DFT results

Calculations on the initial uptake of HfCl4 after the inhibitor acetic acid (100 Pa; a full layer wherever it stays) on dimerized Si(100) (2×1) with one Si-H bond on every dimer atom vs. a-SiO2 with [OH] = 4.1 nm⁻² (precursor partial pressure 10 Pa) with transition-state theory on rev-vdW-DF2//r2SCAN+rVV10 (no better than guessing on published processes) (remark: this method missed its lab check on sticking probabilities; first steps on ideal surfaces, not a film's selectivity; one patch of a glass that a learned potential made; the limits are for a further step that takes 1 s or no time; the slab has a lower form; this approach missed its lab check on selectivity; uptake on SiO2 may be too low) yield a lower bound on log10 of the ratio of the uptake rate on H-terminated Si to that on SiO2 at 150 °C of -14.4 and an upper limit on the base-10 logarithm of the ratio of precursor uptake rates on hydrogen-passivated silicon versus SiO2 at 150 °C of -8.1.